Computed values

Crystal & Case & Theory & Remark & ΔE of dissociation at 0 K [eV] \\
\hline
loss of S⁻ from gaseous CS⁻ leaving a neutral C atom & - & ωB97M-V//ωB97X-D3(BJ) & not checked against measurements & 5.29 \\
the gas-phase dissociation Si(nBu)F3⁻ → SiF3⁻ + nBu & - & ωB97M-V//ωB97X-D3(BJ) & not checked against measurements; the ion is at best metastable; a dipole-bound anion wouldn't show in this basis & 0.81 \\
breakup of free GeCl₂(NH₂)⁺ into the NH₂⁺ fragment ion and its neutral partner GeCl₂ & - & ωB97M-V//ωB97X-D3(BJ) & not checked against measurements & 5.01 \\
the gas-phase dissociation Ru(Me-amd)2(CO)2⁺ → Ru(Me-amd)2(CO)⁺ + CO & Me-amd: N,N'-dimethylacetamidinato & ωB97M-V//ωB97X-D3(BJ) & not checked against measurements & 1.35 \\